Calculated properties

r2SCAN gives an O atom (bonded to 3 Ga; 3.17 Å from the defect) at an O vacancy with one H 3.9 Å away (charge -1; as H on metal; the missing O was bonded to 2 Ga and 2 Zn; the metals nearest to the vacant site are Ga at 1.4 Å, Ga at 1.7 Å, Ga at 2.1 Å, Ga at 3.0 Å and Ga at 3.6 Å) in amorphous Ga-Zn oxide (Ga:Zn = 5:1) (remark: such values missed their lab check; a learned potential made the glass; metals trap two of the electrons) a quadrupole coupling C_Q of ¹⁷O of 5.63 MHz and a field-gradient asymmetry η of 0.43.

PBEsol predicts that Ag self-diffusion in bulk fcc Ag (remark: the same calculation in r2SCAN missed its lab check) has an activation energy including any defect formation of 1.72 eV.

r2SCAN gives Mn on Zn's site in MgZn7Se8 in F-43m (an ordered alloy, on the 4b site with 4 Se neighbours at a mean 2.47 Å) a unpaired electrons (charge 0) of 5 and a local moment on the Mn atom (charge 0, in its PAW sphere) of 4.40 μB.

PBEsol predicts that cadmium(II) telluride (CdTe) in F$\bar{4}$3m, no. 216 (shear plane (110), shear direction [1$\bar{1}$0], remaining stresses zero) (remark: not checked against measurements; in r2SCAN an instability sets in before the peak) has an engineering shear strain at the peak stress of 56 %.